Calculations on Ba3Sr3Pb2SbGe3 (C2) with rev-vdW-DF2 yield an energy of formation of -0.63 eV/atom.

With rVV10, we obtain for C4H8CuN2O4 (P2_1/c) (at 2 GPa) a hole mass (harmonic mean over directions) of 3.738 m_e and a largest spin moment on one atom of 0.607 μB.

With r²SCAN+SOC, we obtain for Sr2Au3Ag4 (Fmmm) (+0.75% uniaxial strain along [001]) a calculated band gap of 0.00 eV.

With LC-ωPBE, we obtain for NaHO (P4/nmm) a calculated band gap of 10.82 eV.

With HSE06, we obtain for La2Pt2Pd2P3 (I-4m2) a calculated band gap of 0.00 eV.

Calculations on CuAu3Ag2In4Sn2 (Amm2) with r²SCAN yield a volume of 22.4 Å³/atom.

Calculations on Zn2AlNO2 (Cmc2_1) with SevenNet-0+D3(BJ) (machine-learned potential) yield a lowest optical phonon at the zone centre (negative if imaginary) of 110.2 cm⁻¹.

Calculations on CsAgBr2I (I4/mmm) with MACE-MPA-0 (machine-learned potential) yield a volume of 37.2 Å³/atom.

Calculations on WMo2NbO8 (P2/m) with PET-MAD-S 1.6 (machine-learned potential) yield a lowest optical phonon at the zone centre (negative if imaginary) of 92.56 cm⁻¹.

Calculations on In3Al3As4P2 (Cm) (at 0.5 GPa) with r²SCAN yield a lattice constant a of 15.23 Å, a lattice constant b of 4.094 Å, a lattice constant c of 9.785 Å, a density of 4.455 g/cm³, a mean distance to the nearest neighbour of 2.455 Å and a shortest distance from In to its first shell of neighbours of 2.533 Å.

With HISS, we obtain for CuAuInAlTe4 (I-4) (+1.6% biaxial strain in the (110) plane) a calculated smallest direct gap of 1.031 eV, an energy relative to the unstrained cell of 4.673 meV/atom and a mean in-plane stress, positive in tension of 1.547 GPa.

With r²SCAN, we obtain for Ca3Y (P4/mmm) a volume of 40.4 Å³/atom.

Calculations on Hf5ZrSe8 (P1) with PET-MAD-S 1.6 (machine-learned potential) yield a volume of 22.1 Å³/atom.

Calculations on WIr3Co2 (C2/m) with PBEsol yield a density of states within about 0.2 eV of the Fermi level of 1.149 states/eV per atom, a spin polarisation near the Fermi level of -21.49 % and a largest spin moment on one atom of 1.059 μB.

Calculations on TaRh (R-3m) with PBEsol yield a density of states within about 0.2 eV of the Fermi level of 1.202 states/eV per atom, a mean Fermi velocity of 4.584 10⁵ m/s, a shear modulus (Hill average) of 65.07 GPa, a Young's modulus (Hill average) of 179.0 GPa, an energy relative to the Pmma structure of 280.1 meV/atom and a Poisson's ratio (Hill average) of 0.375.

Calculations on BaAu2AlSn (P4/nmm) (at 2 GPa) with rSCAN yield a calculated band gap of 0.00 eV.